Calculated properties

Crystal; Symmetry; System; Method; Result; measured
orthorhombic MgSiO3 (magnesium metasilicate); Ibam, no. 72; +1.12% shear, axes [001] and [010]; evGW0@r2SCAN; computed Eg 7.61 eV; unstrained MgSiO3 (enstatite, Pbca): band gap = 8.8 eV (300 K, normal-incidence specular reflectance)
rhombohedral HfMoWC2; R3m, no. 160; at the lattice parameters of HfTiWC2; DFT (PBEsol); "electronic DOS in a window of about ±0.2 eV centered on the Fermi energy 0.674 states/eV per atom; polarization-averaged intraband plasma energy 4.809 eV; free-carrier plasma energy in the ab plane 4.534 eV; c-axis Drude plasma frequency 5.318 eV; orientation-averaged ρλ product 8.998 10⁻¹⁶ Ω m²; bulk resistivity × MFP, basal plane 9.807 10⁻¹⁶ Ω m²"; -
monoclinic LiHgBr3; C2/m, no. 12; (001) in-plane biaxial strain of -1%; r2SCAN+D3(BJ); "longest Li bond length in the first coordination shell 2.728 angstrom; lattice strain perpendicular to the (001) planes 0.727 %"; -
monoclinic Si2Se; P2_1/m, no. 11; -; rVV10; "unit-cell edge length a 3.946 angstrom; unit-cell edge length b 3.667 angstrom; lattice constant c 9.862 angstrom; calculated density 3.210 g/cm^3; average nearest-neighbor distance ⟨dNN⟩ 2.351 angstrom; average distance between Si and its 4 nearest neighbours 2.363 angstrom"; -
orthorhombic Mg3GeO; Imma, no. 74; -; r2SCAN meta-GGA; enthalpy of formation -1.20 eV per atom; -
tetragonal SrAl2Te4; I422, no. 97; (001) in-plane biaxial strain of -2.25%; DFT (PBEsol); "wavenumber of the lowest-lying optical phonon at the Brillouin zone centre (negative if imaginary) 37.86 cm^-1; relative permittivity εr (electronic contribution, averaged over directions) 8.443; long-wavelength refractive index n∞ averaged over polarisation directions 2.906"; -
tetragonal PdNiIn2; P4/mmm, no. 123; -; r2SCAN meta-GGA; "bulk resistivity × MFP, basal plane 8.577 10⁻¹⁶ Ω m²; c-axis resistivity–mean free path product 9.787 10⁻¹⁶ Ω m²"; -
tetragonal Cu2ZnBr4; I-42m, no. 121; -; r2SCAN+D3(BJ); enthalpy of formation -0.76 eV per atom; -